With MS1, we obtain for BeMgP4Sn2 (space group I-4) a calculated Eg (direct) of 1.603 eV.
Calculations on Ba2LaO6Sb (space group Fm-3m) with r2SCAN+D3(BJ) yield a minimum optical phonon frequency ω_min at the Γ point (imaginary modes negative) of -113.1 cm⁻¹, an average high-frequency dielectric constant of 3.997, a directionally averaged long-wavelength refractive index of 1.999 and a signed birefringence (nε − nω) of 0.000.